DFT results

crystal	space group	case	theory	remark	result
Hf3MoN4	I4/mmm, #139	-	r²SCAN	-	formation energy per atom -1.49 eV atom⁻¹
ReRhCoSi	F-43m, #216	-	PBEsol	without LO-TO splitting	ω_max(Γ) 225 1/cm
ReB2-type ruthenium diboride	-	-	PBEsol	-	formation energy per atom -0.31 eV atom⁻¹
CdBe3STe3	R3m, #160	-	PET-MAD-S 1.6 (machine-learned potential)	without LO-TO splitting	ω_max(Γ) 484 1/cm
ScAg4Al	F-43m, #216	-	PBEsol	-	atomic volume 18.1 Å³ per atom
Si2SeS3	P-3m1	-	RPA@r²SCAN	-	formation energy per atom -0.66 eV atom⁻¹
B19 WIr	-	(100) biaxial strain, ε = +1.5%	HSE06	without LO-TO splitting	ω_max(Γ) 180 1/cm
Ta2V3	Fmmm, #69	external pressure of 8 GPa	SevenNet-0 (machine-learned potential)	without LO-TO splitting	ω_max(Γ) 286 1/cm
La4Pt4SbP3	Imm2, #44	-	MACE-MPA-0 (machine-learned potential)	-	G_Hill 40.12 GPa; VRH Young's modulus 106.3 GPa; VRH Poisson's ratio 0.325; polycrystalline longitudinal elastic wave velocity vl 4.025 km/s; transverse sound velocity vt of the polycrystalline aggregate 2.048 km/s; elastic Debye temperature θD 242.3 K
SrPbCu2As2	P-3m1, #164	-	WC	-	average DOS within approximately ±0.2 eV of the Fermi level 0.229 states/eV per atom
Mg2InHf3Ir6	Immm, #71	-	r²SCAN	-	formation energy per atom -0.84 eV atom⁻¹
V2CP2	C2/m, #12	-	rVV10	-	average DOS within approximately ±0.2 eV of the Fermi level 0.430 states/eV per atom